Computed values

With r2SCAN+D3(BJ), we obtain for MgLa2N2 (I4/mmm) an energy of formation of -1.3 eV per atom.